According to PBEsol, a nickel atom occupying an aluminum lattice site in B8 AlAs (substitution level 1/18) has a density of states within about 0.4 eV of the Fermi level of 0.269 states/eV per atom. According to rev-vdW-DF2, a silver atom occupying a platinum lattice site in 1T-PtSe₂ (P3̄m1) (substitution level 1/9) has a density of states within about 0.4 eV of the Fermi level of 0.327 states/eV per atom. At the r2SCAN level, a neutral N vacancy (site 5 of 6) in Zr2TiNb3N6 (P3m1) (48-atom cell) shows a density of states within about 0.4 eV of the Fermi level of 0.354 states/eV per atom. According to OFR2, Mg₃Y₃CuSi₂ (P6̄2m) has a density of states within about 0.4 eV of the Fermi level of 0.366 states/eV per atom. At the PBEsol level, a selenium atom occupying an arsenic lattice site in Al₄N₂PAs (P3m1) (substitution level 1/4) shows a density of states within about 0.4 eV of the Fermi level of 0.134 states/eV per atom. According to PBEsol, ordered Hf₀.₅Zr₀.₅Si (Pmc2₁) has a density of states within about 0.4 eV of the Fermi level of 0.290 states/eV per atom and an energy of mixing from HfSi and ZrSi in the Pnma structure of 0.581 meV/atom. At the r2SCAN level, a nitrogen atom occupying a carbon lattice site (next to 3 Hf and 3 W) in HfWNbC₃ (P3m1) (doped with 16.7% nitrogen) shows a density of states within about 0.4 eV of the Fermi level of 0.320 states/eV per atom. At the r2SCAN level, a tungsten atom occupying a niobium lattice site in Cr3Si-type Nb₃Pt (substitution level 1/24) shows a density of states within about 0.4 eV of the Fermi level of 1.038 states/eV per atom. At the r2SCAN+D3(BJ)-ATM level, C substituting for Si in Ti5Si3 (P63/mcm) (5.56% C) shows a density of states within about 0.4 eV of the Fermi level of 0.629 states/eV per atom. At the r2SCAN level, PbSi₃C₂Ge₂ (Fmm2) shows a density of states within about 0.4 eV of the Fermi level of 0.265 states/eV per atom. According to HSE12, a neutral H interstitial in CaScPt2Al (I-4m2) (25-atom cell) has a density of states within about 0.4 eV of the Fermi level of 0.366 states/eV per atom. According to HSE06, Mg6Pd2Zn (P-3m1) has a density of states within about 0.4 eV of the Fermi level of 0.255 states/eV per atom. According to HISS, a neutral ruthenium antisite on the tantalum site in TaRuPtPd (Pmmm) (32-atom supercell) has a density of states within about 0.4 eV of the Fermi level of 0.511 states/eV per atom. According to LDA, ScZr₂Co (Pnma) has a density of states within about 0.4 eV of the Fermi level of 1.127 states/eV per atom. At the HSE06 level, a zirconium atom occupying a hafnium lattice site in Hf₂IrNi₃Si₄ (P4̄m2) (substitution level 1/8) shows a density of states within about 0.4 eV of the Fermi level of 0.221 states/eV per atom. At the PBEsol level, Sc₆Ru₆ZnGa₁₇ (Fm3̄m) shows a density of states within about 0.4 eV of the Fermi level of 0.370 states/eV per atom. At the GAM level, a neutral vacant zirconium site (next to 2 Bi, 3 Ga and 10 Zr) in Zr₁₀Ga₃Bi₃ (P6̄2m) (32-atom supercell) shows a density of states within about 0.4 eV of the Fermi level of 0.682 states/eV per atom. According to r2SCAN+SOC, La₁₂Sc₆CoPt₁₁ (Amm2) has a density of states within about 0.4 eV of the Fermi level of 0.935 states/eV per atom. According to rev-vdW-DF2, a rhodium atom occupying an iridium lattice site in D019 WIr₃ (substitution level 1/18) has a density of states within about 0.4 eV of the Fermi level of 0.584 states/eV per atom. At the PBEsol level, LaNiSb₂ (P4/nmm) shows a density of states within about 0.4 eV of the Fermi level of 0.642 states/eV per atom. At the HSE06 level, an indium atom occupying a palladium lattice site (site 3 of 4) in Nb₂PtPd₉ (P4/mmm) (substitution level 1/18) shows a density of states within about 0.4 eV of the Fermi level of 0.534 states/eV per atom. According to WC, a neutral vacant niobium site in Ti₃Nb₂Al₂C₃ (R3̄m) (40-atom supercell) has a density of states within about 0.4 eV of the Fermi level of 0.418 states/eV per atom. According to OFR2, a molybdenum atom occupying a scandium lattice site (next to 3 C) in Sc₈C₃O (R3̄m) (substitution level 1/16) has a density of states within about 0.4 eV of the Fermi level of 0.648 states/eV per atom. At the HISS+SOC level, Ti₂Mo₂C₃ (P1̄) shows a density of states within about 0.4 eV of the Fermi level of 0.344 states/eV per atom.